Calculated properties

orthorhombic Hg2Zn2SSeTe2 (Pmm2, #25) by Stillinger-Weber (force field) → ΔE_mix vs. P-4m2 Zn4SSeTe2 and P-4m2 Hg4SSeTe2 5.901 meV/atom